Simulation summary

At the PET-OMat-S (machine-learned potential) level, Cd7S5SeTe (R3m) shows a bulk modulus of 48 GPa.
At the r²SCAN level, In2Cu5ZnCa4 (Amm2) shows a volume of 19.5 Å³/atom.
At the SevenNet-0 (machine-learned potential) level, PdTa7 (Pm-3) (remark: without LO-TO splitting) shows a highest zone-center phonon of 187 cm-1.
At the r²SCAN level, wadsleyite (Mg2SiO4) (Imma) (at 10 GPa) shows a median energy of the optical transitions of 14.02 eV.
According to HSE, YAgSe2 (C2/m) has a calculated smallest direct gap of 2.678 eV.
At the PET-OMAD-S (machine-learned potential) level, Mg3RuPd2Sn3 (P-62m) shows a shear modulus (Hill average) of 42.05 GPa, a Young's modulus (Hill average) of 110.7 GPa, an elastic constant C11 of 166.8 GPa, an elastic constant C12 of 93.34 GPa, an elastic constant C13 of 69.86 GPa and an elastic constant C33 of 124.3 GPa.
At the vdW-DF2 level, CuPdPtFe (I-4m2) shows a calculated band gap of 0.00 eV.
According to LAK, BaSr3Ti4O12 (Amm2) has an electron effective mass of 0.66 m_e.